Compound	Space group	System	Functional	Remark	Result
gas-phase EI fragmentation AlH₂Br + e⁻ → [AlH₂]⁺ + Br + 2e⁻	-	-	B2GP-PLYP-D3(BJ)//ωB97X-D3(BJ)	not checked against measurements	reaction threshold energy from thermochemistry at 0 K 11.45 eV
adlayer of dmap on Al-terminated θ-CuAl2(001)	-	1.83 nm² cell, dmap: 1-dimethylamino-2-propoxide	optB88-vdW//rev-vdW-DF2	not checked against measurements; the surface itself rearranges; may be far too high, as forms that rebuild the surface were set aside	average formation energy ΔE_form per adsorbed species at 4.4 adsorbates/nm², with gaseous CH₄, H₂O, NH₃ and H₂ as references 2.87 eV
amorphous HfO2 with 6.7 OH per nm²	-	reaction MoCl5 → MoCl4* + Cl* at a full inhibitor layer of bis(dimethylamino)dimethylsilane (bound by SiMe2(NMe2)2 + H* → SiC4H12N* + C2H7N; 1.7 per nm²), 1.19 nm² cell, gas at 10 Pa	transition-state theory on r2SCAN+rVV10	not checked against measurements; a higher saddle may lie on the way; a surface atom is drawn up, over an unknown barrier; an unconfirmed saddle; one patch of a glass that a learned potential made; with estimated vibrations	log10 of the back-reaction rate constant in s⁻¹ at 400 °C -0.2
formation of Ta(HCl)N* from Ta(NH)Cl* on the N-terminated (10-11) facet of ε-phase TaN	-	-	r2SCAN+rVV10//rev-vdW-DF2	this method puts whole depositions too far uphill	reaction energy for separately adsorbed reactants and products 2.54 eV
aqueous cleavage of the Si-H bond of Si(SiH3)3-H (a cluster model of silicon) by water (helped by ethylenediamine)	-	3 additional explicit water molecules, 1 M etchant, associative mechanism	ωB97M-V/C-PCM//B3LYP-D4	this method missed its lab check	activation free energy at 25 °C (largest rise from the reactants or any earlier minimum) 91.3 kJ/mol; common logarithm of the transition-state theory (TST) rate per bond per second in 1 molar etchant at 25 °C -3.2
the gas-phase dissociative ionization e⁻ + TaMeCl3 → TaMeCl2⁺ + Cl + 2 e⁻	-	-	PBE0-D3(BJ)//ωB97X-D3(BJ)	not checked against measurements	reaction threshold energy from thermochemistry at 0 K 11.73 eV
bare (110) face of RuAl	-	C atom (in C2H6N; bonded to 3 H and N, and to Ru of the surface) of reacted Sn(NMe2)4 (split into C6H18N3Sn (on Al and Ru) and C2H6N (on Al and Ru)), 1.00 nm⁻² coverage	r2SCAN+rVV10	other products may be lower	d_min(C–H) 1.09 Å; longest C–H bond length 1.15 Å; carbon–nitrogen bond length 1.46 Å; interatomic distance of the C-Ru bond (adsorbate to substrate) 2.59 Å; vertical distance above the highest heavy atom of the adsorbate-free surface 2.4 Å
bulk Cu	Fm-3m	etch reaction Cu(s) + 2 HCl(g) + pyridine(g) → CuCl2(py)(g) + H2(g) (py = pyridine)	RPBE//r2SCAN+rVV10	only r2SCAN+rVV10 has a lab check's verdict	overall ΔE per removed atom 0.10 eV
amorphous In-Zn oxide (In:Zn = 1:1)	-	O atom (bonded to 1 In and 3 Zn; 3.58 Å from the defect) at an O vacancy (charge +2; the missing O was bonded to 2 In and 2 Zn; nearest metals Zn at 2.3 Å, In at 2.5 Å, In at 2.7 Å, Zn at 3.1 Å and Zn at 3.2 Å)	r²SCAN	such values missed their lab check; a learned potential made the glass	¹⁷O quadrupolar coupling constant C_Q -1.55 MHz; η (EFG) 0.69
an extra Ru atom in amorphous silicon oxycarbide with 9% C and no H	-	charge +3, mean over cells' lowest sites	r²SCAN	this method missed its lab check; the glass is a bond-switching model	minimum interatomic distance to Ru 1.80 Å
amorphous In2O3	-	O atom (of a hydroxyl; neighbours In at 2.19 Å (which has 5 O), In at 2.34 Å (6 O), In at 2.37 Å (6 O); H at 0.992 Å; 0.99 Å from the defect) at interstitial H (charge -1; as a hydroxyl; nearest metals In at 2.6 Å, In at 2.7 Å, In at 3.0 Å, In at 3.2 Å and In at 3.2 Å)	LAK ΔSCF on r2SCAN geometries	a learned potential made the glass; it may ionize in a larger cell; metals trap two of the electrons, and in HSE06 such forms are almost never as stable as charge +1; includes a lasting rearrangement of the glass; without the cell's charged background, about 0.2 eV higher per unit of positive charge	O 1s core-level shift (CLS) from the mean O binding energy in the pristine film 1.69 eV
CHCCCHCHC adsorbate on Rh(211)	-	-	rev-vdW-DF2	this method missed its lab check	formation energy ΔEf with respect to gaseous CH₄ and H₂ 5.87 eV
bond scission of adsorbed SiF₂CH₃ that gives CH₃* and SiF₂* on the Si-terminated (110) surface of Mo₅Si₃	-	-	rev-vdW-DF2	-	C–Si distance in the transition state, breaking bond 2.11 Å; imaginary frequency of the transition state (magnitude, rigid slab) 230 cm^-1; net Bader charge of the adsorbate at the transition state -0.35 e; change in forward activation energy on including zero-point energy -0.03 eV
the reaction TiI4* + Si* → TiI3* + SiI* on Si-terminated C54-TiSi2(111)	-	-	harmonic transition-state theory on RPBE//rev-vdW-DF2	the surface itself rearranges	200 °C forward rate constant per site at unit coverages, log10(k/s⁻¹) 8.6; 300 °C forward rate constant per site at unit coverages, log10(k/s⁻¹) 9.2; 400 °C forward rate constant per site at unit coverages, log10(k/s⁻¹) 9.7
acid ionization [CrCl₃(H₂O)₃](aq) ⇌ H⁺(aq) + [CrCl₃(OH)(H₂O)₂]⁻(aq)	-	-	r2SCAN-D4/SMD//B3LYP-D4 with no outer waters and a literature proton hydration energy	the same calculation in ωB97M-V/SMD missed its lab check; the method's mean absolute error on like measurements is 4.0 log units	acid ionization constant (pK_a) at 25 °C 6.4
Ni + Ba system (two neutral atoms in free space)	-	classical trajectories on the repulsive branch of the lowest potential curve found, at the stated c.m. energy	scalar-relativistic LDA	not checked against measurements	transport cross-section σtr at E = 100 eV 4.11 Å²; transport cross-section σtr at E = 300 eV 2.71 Å²; transport cross-section σtr at E = 1000 eV 1.56 Å²; transport cross-section σtr at E = 3000 eV 0.828 Å²